{"formula": "orthorhombic Ca2 F1 P1", "sg": "#59", "xc": "r2SCAN+D4", "mean electronic relative permittivity": 5.458, "long-wavelength refractive index (mean over directions)": 2.336}